First-principles data

crystal & symmetry & functional & remark & formation energy [eV/atom] \\
\hline
Al1 Pt1 Zr1 & P-62m & DFT-PBEsol & - & -1.06 \\
Pd1 Pt2 Sn1 & P4/mmm & optB88-vdW & - & -0.43 \\
Al6As5Sb & P-4m2 & DFT-r2SCAN & - & -0.55 \\
S2 Se1 Zn3 & Pmn21 & DFT-r2SCAN & - & -0.94 \\
CoRh & Amm2 & DFT-r2SCAN & doubtful & 0.01 \\
Al2 Cu2 Rh1 & Cm & DFT (LDA) & doubtful: it includes the strain energy of another functional's geometry & -0.46 \\
Ag1 Au1 In2 S4 & I-4 & DFT (LDA) & - & -0.46 \\
BiAlSe3 & R3m & MACE-MPA-0+D3(BJ) (machine-learned potential) & - & -0.60 \\
Cu1 N1 Y3 & Pm-3m & PET-MAD-S 1.6 (machine-learned potential) & - & -0.75 \\
Ag1 In2 Li1 S3 Se1 & P1 & MACE-MPA-0+D3(BJ) (machine-learned potential) & - & -0.73 \\
Ni2CuIn3 & P-3m1 & SCAN & doubtful: it includes the strain energy of another functional's geometry & -0.03 \\
Hg7S2Se2Te3 & C2/m & DFT-PBEsol & - & -0.08 \\
C4 Si3 Ti1 & P3m1 & PET-OMat-S (machine-learned potential) & - & -0.16 \\
AgCuIn2S4 & I-42m & DFT-HSE06 & doubtful: it includes the strain energy of another functional's geometry & -0.59 \\
Hf1 Mg1 N2 & I41/amd & r2SCAN+rVV10 & - & -1.74 \\
Ge1 O4 Sn1 & I41md & SCAN+rVV10 & doubtful: it includes the strain energy of another functional's geometry & -1.89 \\
Ag1 Ca1 Cu1 & P4/nmm & DFT-HSE06 & doubtful: it includes the strain energy of another functional's geometry & -0.10 \\
Ru2CuNi & P4mm & MS1 & - & 0.17 \\
B1 Cu1 Ga1 Na1 O4 & I-4 & r2SCAN+D4 & - & -1.86 \\
Al1 C1 Nb1 Zr1 & P-6m2 & r2SCAN-L & - & -0.66 \\
Ge1 Se4 Sr2 & P21/m & DFT-HSE06 & doubtful: it includes the strain energy of another functional's geometry & -1.43 \\
Se2 Ta1 Te2 W1 & P3m1 & rVV10 & - & -0.32 \\
C2 Co1 Y1 & Amm2 & RPA@r2SCAN & - & -0.39 \\
As1 Cs2 Mg4 Na2 P3 & I4mm & DFT (LDA) & - & -0.69 \\
Sc2 Zn1 & I4/mmm & DFT (LDA) & - & -0.23 \\
Ir1 Nb1 Pb1 & F-43m & DFT-HSE06 & doubtful: it includes the strain energy of another functional's geometry & -0.36 \\
Ca1 Ge4 Sr3 & Cm & DFT-r2SCAN & - & -0.72 \\
BAl3P3Sb & Amm2 & DFT-r2SCAN & - & -0.40 \\
Nb1 Ta2 W4 & R-3m & DFT-HSE06 & - & -0.07 \\
YRh2NiB & P4/mmm & PET-OMat-S (machine-learned potential) & - & -0.71 \\
MgZnSSe & P63mc & DFT (LDA) & - & -1.09 \\
Ir1 Sr2 & Fm-3m & MACE-MPA-0 (machine-learned potential) & - & -0.13 \\